Computed values

At the LAK on r²SCAN geometries level, an In atom (bonded to 6 O; 3.85 Å from the defect) at an O vacancy holding one H (charge +1; as H on metal; the missing O was bonded to 1 In, 1 Ga and 1 Zn; nearest metals Ga at 1.9 Å, Zn at 2.2 Å, Zn at 2.7 Å, In at 3.0 Å and Ga at 3.7 Å) in a-In–Ga–Zn–O with cation ratio In:Ga:Zn = 2:1:2 (remark: such values missed their lab check, which had only other elements; a learned potential made the glass; the sign means little, as η is near 1) shows a ¹¹⁵In quadrupolar coupling constant C_Q of -155 MHz.